gaseous SbOF3, name: trifluorooxoantimony; binary-encounter-Bethe (BEB) theory on G0W0 levels//ωB97X-D3(BJ) (remark: not checked against measurements); total electron-impact ionization cross section at 200 eV 7.29 Å²; total electron-impact ionization cross section at 500 eV 4.73 Å²; total electron-impact ionization cross section at 1000 eV 2.98 Å²
gaseous XeF, name: xenon monofluoride; binary-encounter-Bethe (BEB) theory on G0W0 levels//ωB97X-D3(BJ) (remark: not checked against measurements); total electron-impact ionization cross section at 200 eV 4.78 Å²; total electron-impact ionization cross section at 500 eV 2.86 Å²; total electron-impact ionization cross section at 1000 eV 1.75 Å²
gaseous BFCl2, name: dichlorofluoroborane; binary-encounter-Bethe (BEB) theory on G0W0 levels//ωB97X-D3(BJ) (remark: not checked against measurements); total electron-impact ionization cross section at 200 eV 7.06 Å²; total electron-impact ionization cross section at 500 eV 4.22 Å²; total electron-impact ionization cross section at 1000 eV 2.57 Å²
gaseous (CF3CO)2O, name: trifluoroacetic anhydride; binary-encounter-Bethe (BEB) theory on G0W0 levels//ωB97X-D3(BJ) (remark: not checked against measurements); total electron-impact ionization cross section at 200 eV 15.1 Å²; total electron-impact ionization cross section at 500 eV 9.99 Å²; total electron-impact ionization cross section at 1000 eV 6.37 Å²
gaseous AlF3(NCMe), name: (acetonitrile)trifluoroaluminium; binary-encounter-Bethe (BEB) theory on G0W0 levels//ωB97X-D3(BJ) (remark: not checked against measurements); total electron-impact ionization cross section at 200 eV 10.1 Å²; total electron-impact ionization cross section at 500 eV 6.39 Å²; total electron-impact ionization cross section at 1000 eV 4.00 Å²
gaseous SiH2FCl, name: chlorofluorosilane; binary-encounter-Bethe (BEB) theory on G0W0 levels//ωB97X-D3(BJ) (remark: not checked against measurements); total electron-impact ionization cross section at 200 eV 6.09 Å²; total electron-impact ionization cross section at 500 eV 3.63 Å²; total electron-impact ionization cross section at 1000 eV 2.21 Å²